First-principles data

* reactant complex of the gas-phase reaction CH3C(O)OH + Si(NH2)(OSiH3)3 → NH3 + Si(OSiH3)3(OC(O)(CH3)), singlet; second reactant: a molecular model of an amino group on oxide; surface modeled: silicon oxynitride: r²SCAN-D4//ωB97X-D3(BJ) (remark: not checked against measurements) H(298 K) − ΣH(free reactants, 298 K) -48.3 kJ/mol
* clean Ge(001) 2×1, reaction GeH2(g) → GeH2* (addition to dangling bonds; the Ge atom bridges the two sites) at neighbouring atoms of two dimers in one row (bare Ge and bare Ge), periodic surface cell, 2.56 nm²: RPBE//r²SCAN+rVV10 (remark: not checked against measurements) reaction energy ΔE, separated reactants → product -1.75 eV
* gas-phase dissociative electron attachment e⁻ + ZnEt(NEt2) → ZnEt⁻ + NEt2: ωB97M-V//ωB97X-D3(BJ) (remark: not checked against measurements) thermodynamic threshold energy at 0 K 2.23 eV
* gaseous CuO2⁻, triplet, anion of: copper dioxide: ωB97M-V//ωB97X-D3(BJ) (remark: the singlet is spin-contaminated, so the true gap is probably about twice this) Eel(S = 0) − Eel(S = 1) 0.11 eV
* bilayer of α-In2Se3-type Ga2Se3 (fourfold side up) on α-In2Se3-type Ga2Se3 (fourfold side down) in AbBcA CaBbC stacking, sites labeled bottom to top, uppercase for anions and lowercase for cations: r²SCAN+rVV10 (remark: not checked against measurements) energy relative to AbBcA BcAaB stacking 7.90 meV per unit cell, interlayer distance between facing atomic planes 3.280 Å, interlayer breathing mode frequency in the rigid-layer approximation 22.3 cm^-1
* gas-phase ligand-exchange reaction RuF₅ + Si₂H₆ → RuHF₄ + SiH₃SiH₂F: ωB97X-D3(BJ) length of the newly formed Ru–H bond in the first product 1.55 Å, Mayer bond order of the new Ru-H bond in the first product 0.93, charge on Ru in the first product from Hirshfeld population analysis 0.88 e, new Si–F bond length in the second product 1.61 Å, Mayer bond order (MBO) of the newly formed Si–F bond in the second product 1.06, Hirshfeld atomic charge of silicon at the reaction centre in the second product 0.33 e
* clean InP(001)-2×4 with mixed dimers, reaction P2(g) → P2* (adsorption of a growth species), 2.77 nm² cell: RPBE//r²SCAN+rVV10 (remark: not checked against measurements; a bond of the slab itself opens) energy of adsorption (negative when energetically favourable) -1.58 eV
* *Co(CH₂CHCH₂)(CO)₂ → *Co(CH₂CHCH₂)(CO) + *CO on the Si-terminated (111) facet of CoSi₂: optB88-vdW//rev-vdW-DF2 (remark: this method puts whole depositions too far uphill) energy of reaction with all species adsorbed separately -1.01 eV
* Ru(0001), with a quarter layer of O in hcp hollows (2×2), C atom (bonded to 3 H and C; C-C 1.52 Å) of intact adsorbed SiMe3(NEt2), coverage 0.99 per nm²: r²SCAN ΔSCF on r²SCAN+rVV10 geometries (remark: its lab check passed, but had no case like this; the hole is probably overscreened in this small cell) C 1s XPS peak position on a Fermi-referenced binding-energy scale calibrated with one measured line 284.97 eV
* amorphous phase of Si₂N₂O, reaction Si-O + H2 → Si-H + H-O of one molecule with one Si-O bond, single site chosen for a low-energy transition state: bond length 1.63 Å, Si under attack with 3 O and 1 N neighbors, departing O with 2 Si neighbors and a bond angle of 120°: PBE0-D3(BJ) on r²SCAN+rVV10 geometries (remark: not checked against measurements; a learned potential made the glass) reactant complex energy with respect to the isolated molecule and the empty glass -0.14 eV
* lanthanum interstitial in amorphous Al₂SiO₅, in the 0 charge state, mean over the most stable site of each cell: PBEsol on r²SCAN geometries (remark: not checked against measurements; a learned potential made the glass; charge or spin leaves the guest in some cells) solution energy with bulk lanthanum as the reference state -0.91 eV, E_sol (ref. free La atom) -5.66 eV
* 4H-SiC (P6₃mc), complex formed by a P dopant on a Si site and a F dopant on a C site, minimum-energy configuration at every charge state: HSE06 hybrid DFT (remark: not checked against measurements) ε(+2/+1) − E_VBM at ΔV/V = -1.5% (hydrostatic) 2.056 eV, ε(+2/+1) − E_VBM at ΔV/V = +1.5% (hydrostatic) 1.981 eV, ε(+2/+1) − E_VBM at +2% biaxial (001) strain 1.801 eV, CTL (+2/+1) from the valence band edge at -1% strain, [100] uniaxial loading, most favourable orientation 1.981 eV, CTL (+2/+1) from the valence band edge at +1% strain, [100] uniaxial loading, most favourable orientation 1.989 eV
* HfN (hafnium nitride) (Fm-3m), vacancy-mediated Si diffusion, substitutional on the Hf site, paired with V_Hf: PBEsol on r²SCAN geometries (remark: not checked against measurements; activation energies built on it missed their lab check) migration energy for three-dimensional diffusion 4.35 eV, highest transition-state energy among the impurity hops, referenced to the ground-state impurity–vacancy complex 0.75 eV
* reaction RuO₃(g) → RuO₂(g) + O(g): ωB97M-V//ωB97X-D3(BJ) (remark: not checked against measurements; unsure, as CCSD(T) disagrees) ΔE_diss(0 K) 3.87 eV
* CHCC* fragmentation step giving CH* + C2* on a RhAl(110) slab with an Al/Rh mixed termination: harmonic transition-state theory on optB88-vdW//rev-vdW-DF2 (remark: the same calculation in rev-vdW-DF2 missed its lab check on barriers) base-10 logarithm of the forward reaction rate constant in s⁻¹ at 200 °C -1.8, base-10 logarithm of the forward reaction rate constant in s⁻¹ at 300 °C 0.8, base-10 logarithm of the forward reaction rate constant in s⁻¹ at 400 °C 2.6, log₁₀(k_−1/s⁻¹), reverse step, per site with θ = 1 for each reacting adsorbate, T = 300 °C 2.3
* oxygen vacancy with incorporated nitrogen near the interface of amorphous SiO₂ on amorphous InGaZnO₄, model 2, in the amorphous InGaZnO₄, 2.3 Å away from interface 1: r2SCAN meta-GGA (remark: one site in one model; the defect moves or rebonds away from this site; an unsure charge correction; a lower structure may be missing; includes a wider rearrangement of the stack; not checked against measurements) E_bind of N (isolated-atom reference, positive = stable against loss of the atom), same charge +2 with and without the atom 1.72 eV, energy gain on capture of a free N atom (positive if bound), Fermi level at the a-InGaZnO₄ valence band maximum 1.72 eV, energy required to remove the N atom to a free atom, with the Fermi level at midgap of amorphous InGaZnO₄ 1.79 eV
* association complex formed by TaF₅ and AlH(CH₃)₂ in the gas phase before they exchange ligands to yield TaHF₄ and Al(CH₃)₂F, spin multiplicity 1: r²SCAN-D4//ωB97X-D3(BJ) (remark: not checked against measurements) H(298 K) − ΣH(free reactants, 298 K) -107.7 kJ/mol
* bare C54-TiSi₂(001) vs. a-HfO₂ (6.7 OH/nm²), initial uptake of MoO2Cl2 after the inhibitor butanal (100 Pa; a full layer wherever it stays), at 10 Pa precursor: transition-state theory on optB88-vdW//r²SCAN+rVV10 (no better than guessing on published processes) (remark: r2SCAN+rVV10 missed its lab check on sticking probabilities; first steps on ideal surfaces, not a film's selectivity; one patch of a glass that a learned potential made; the slab has a lower form; this approach missed its lab check on selectivity; uptake on HfO2 is rough) log10(rate on TiSi₂(001) / rate on HfO₂) at 250 °C 0.0
* Cl adsorbed on clean W(110), coverage 14.2 nm⁻², reaction HCl(g) → Cl(surface) + 1/2 H2(g), 0.85 nm^2 surface supercell: rev-vdW-DF2//r²SCAN+rVV10 (remark: r2SCAN+rVV10 missed its lab check; a rebuilt layer, which a real surface needn't reach) mean ΔE_rxn from zero up to this coverage -1.11 eV
* the aqueous conversion of [Ce(OH)(H2O)7]³⁺ (dodecahedral, singlet) to [Ce(OH)(H2O)8]³⁺ (tricapped trigonal prismatic, singlet), balanced by liquid water: r²SCAN-D4/SMD//B3LYP-D4 with no outer waters (remark: not checked against measurements) ΔG°(25 °C) 10.2 kJ/mol
* InGaZnO₄ (amorphous, low density, 5.53 g/cm³), O atom (bonded to 1 In, 2 Ga and 1 Zn; 2.70 Å from the defect) at interstitial H (charge +1; as a hydroxyl; nearest metals Zn at 2.3 Å, Ga at 2.4 Å, Zn at 2.8 Å, Zn at 2.9 Å and Zn at 3.1 Å): r2SCAN meta-GGA (remark: such values missed their lab check; a learned potential made the glass) ¹⁷O C_Q -3.93 MHz, electric field gradient asymmetry parameter 0.38
* amorphous-phase AlOF, reaction Al* + 3 F* + 2 CH4(g) → Al vacancy + AlF(CH3)2(g) + 2 HF(g) at a top Al atom (originally bonded to 4 F and 2 O), surface: rebuilt, cell area: 1.39 nm²: HSE06-D3(BJ)//r²SCAN+rVV10 (remark: r2SCAN+rVV10 missed its lab check on which materials etch; one site of one small amorphous model) energy change of the overall reaction per etched atom 8.81 eV
* (110) face of bare tantalum, ordered monolayer of the phosphonic acid C12H27O3P (R-PO(OH)2 → RPO3* + H2, R = dodecyl), 3.72 molecules per square nanometre, with 2 in the computational cell: rev-vdW-DF2 count of tail torsion angles in the gauche state 0 per cell, average number of bonds between adsorbate and surface, Nb 4.5 per molecule, mean d(O_mol–Ta_surf) 2.23 Å
* gas-phase reaction SiF4(OH2) → SiF4 + H2O: r²SCAN-D4//PBE0-D3(BJ) (remark: not checked against measurements; a ligand is only loosely held) bond strength as the dissociation enthalpy at T = 298 K 14.3 kJ/mol
* reaction Mo(N(CH3)2)4(g) + 8 HCOOH(g) → Mo(s) + 16 CO(g) + 20 H2(g) + 2 N2(g): CCSD(T) with measured sublimation enthalpies 298 K reaction enthalpy 11.37 eV
* gas-phase dissociative electron attachment e⁻ + SeHEt → SeH⁻ + C2H5: ωB97M-V//ωB97X-D3(BJ) (remark: not checked against measurements) thermodynamic threshold energy at 0 K 0.50 eV
* hydroxylated α-Al₂O₃(0001) surface with 15.3 bridging OH groups per nm², surface O atom (bonded to H and 2 Al, and to Al of the adsorbate; donating an H bond to O; 0.2 Å above the adsorbate-free surface's top heavy atom) beside the adsorbed product of the step O-SiMe3* + Al2Me6 → O-Al2Me5* + SiMe4 (earlier: SiMe3(NMe2) binds at O-H and loses NMe2 as HNMe2), adsorption density 0.73 nm⁻²: r²SCAN on r²SCAN+rVV10 geometries (remark: the product may have lower forms) O Bader charge (ground state) -1.56 e, Bader atomic charge q(O) in the core-hole final state, hole charge counted -0.95 e
* Cl interstitial in amorphous In-Ga-O (In:Ga = 1:2), position occupied in the -1 charge state by chloride, with Ga–Cl bond distances of 2.27 and 2.61 Å, εF at the CBM, Cl chemical potential taken from ½Cl₂: HSE06 hybrid DFT (remark: a learned potential made the glass; not checked against measurements; one site in one model) E_form, charge state -1 -0.50 eV
* InTaS₂ (indium tantalum sulfide) (P-6m2), r²SCAN geometry: r²SCAN + SOC + Boltzmann transport with a constant mean free path (remark: the same calculation in r2SCAN missed its lab check; so anisotropic that a polycrystal's value can lie far from the mean) nH(295 K) from the magnitude of the mean Hall coefficient 1.59 ×10²² cm⁻³, Hall mobility at 295 K divided by the mean free path in nm 1.82 cm²/(V s)
* an extra La atom in hydrogenated amorphous silicon, with 10% H, charge +1, mean over cells' lowest sites: r2SCAN meta-GGA (remark: a learned potential made the glass) N↑ − N↓ 0 μ_B
* the reaction NbCp(CO)3* → NbCp(CO)2* + CO* on Si-terminated NbSi2(10-12): RPBE//rev-vdW-DF2 (remark: this method puts whole depositions too far uphill; the surface itself rearranges) energy of reaction with all species adsorbed separately -0.55 eV
* Al(CH3CH(CH2)CH3)2Cp adsorbed on Al-terminated Al3Ti(110): detailed balance with unit sticking on rev-vdW-DF2 (remark: this method missed its lab check on binding energies) log10(k_des/s⁻¹) at 200 °C 9.9, log10(k_des/s⁻¹) at 300 °C 11.4, log10(k_des/s⁻¹) at 400 °C 12.3